DFT results

| Formula | Space group | System | Theory | DOS within ~0.4 eV of EF [states/eV per atom] |
|---|---|---|---|---|
| Ti4Ga3Al | Pmmm | Pb substituting for Ga (site 1 of 3), 1 in 12 | GGA-PBE | 0.725 |